Computed values

Crystal	Symmetry	Method	Result
ZrTiO4	C2/m	r2SCAN	nearest-neighbour bond length d(Ti–O) 1.82 Å; nearest-neighbour bond length d(Zr–O) 1.95 Å
orthorhombic GaIn4Mg	Pmmm, no. 47	r2SCAN	nearest-neighbour bond length d(In–Ga) 3.03 Å; smallest indium–indium separation d_min 3.09 Å; nearest-neighbour bond length d(Mg–In) 3.13 Å
rhombohedral strontium nitride	R-3, no. 148	r2SCAN	nearest-neighbour bond length d(Sr–N) 2.55 Å
cubic Ba4Cu6F19	I23, no. 197	r²SCAN+U	nearest-neighbour bond length d(Cu–F) 1.92 Å; nearest-neighbour bond length d(Ba–F) 2.69 Å